gaseous CuCp2 / PBE0-D3(BJ) / shortest Cu-C distance (centre to ligand) 2.054 Å / longest Cu-C distance (centre to ligand) 2.525 Å / intrinsic atomic orbital charge on the central Cu 1.12 e / Bader charge on the central Cu 0.74 e